Calculated properties

| crystal | symmetry | case | method | result |
|---|---|---|---|---|
| RuTi2Si2 | C2/m, No. 12 | - | PET-MAD-S 1.6 (machine-learned potential) | V/N 14.5 Å³ per atom |
| Ti6O | P-31m, No. 162 | +2% strain along [11-20], no Poisson relaxation | HSE | density of states N(E) averaged over approximately EF ± 0.2 eV 0.464 states/eV per atom; strain energy 4.807 meV per atom; axial stress under uniaxial loading (tensile positive) 4.996 GPa |